DFT results

Within PBE0-D3(BJ)//ωB97X-D3(BJ), the post-reactive complex for AlF3 + SiCl4 → AlClF2 + SiCl3F (ligand exchange, gas phase) (singlet) (remark: not checked against measurements) is found to have a ΔH_298 with respect to the isolated reactants of -74.8 kJ/mol. The (Zn_Ga–H_i) defect complex in InGaZnO4 (IGZO) [P2/m, #10] (Ga and Zn ordered in rows, charge 0, Cs symmetry, local vibrational mode: the 2nd highest of 3, a bend or wag of H across its bond to O) was studied in r²SCAN, where its fraction of the mode's kinetic energy localized on the defect's H atom equals 0.93. Within r2SCAN-D4//ωB97X-D3(BJ), the gas-phase ion-pair formation e⁻ + GeHF2 → GeHF⁺ + F⁻ + e⁻ (remark: not checked against measurements) is found to have a thermodynamic threshold energy at 0 K of 10.37 eV. gaseous ScF was studied in PBE0-D3(BJ) (remark: a ground state's spin is unsure), where its dipole moment equals 2.35 D, its HOMO energy, E_HOMO equals -4.93 eV, its calculated frontier orbital energy gap equals 2.93 eV, its vibrational zero-point energy equals 4.2 kJ/mol, its S° at T = 298 K equals 222 J/(mol K) and its harmonic wavenumber of the most intense infrared absorption equals 703 cm⁻¹.